## Rh adatom on free-standing 1H-MoTe2 monolayer with a Mo monovacancy
r2SCAN+rVV10 results
remark: not checked against measurements; a trap on the path costs more to leave; leaving the opening costs more
barrier to pass through the sheet from where it lands: 0.65 eV

## RuAl (ruthenium monoaluminide) (space group Pm-3m), (310) surface plane, outermost Ru atom of a 16.0 Å thick slab, relaxed 1×1 surface cell, cleaved between atomic planes spaced 0.94 Å apart, both surfaces Ru/Al-terminated
r2SCAN results
remark: r2SCAN probably overstates the clean faces' magnetism
outward displacement from the bulk site: -0.14 Å
lateral displacement from the bulk site: 0.16 Å
Bader charge: -1.08 e
shortest Ru-Al distance: 2.533 Å
atomic magnetic moment: 1.01 μB